At the r²SCAN level, antifluorite rubidium oxide shows a G of 10.6 GPa and a Young's modulus E of 28 GPa.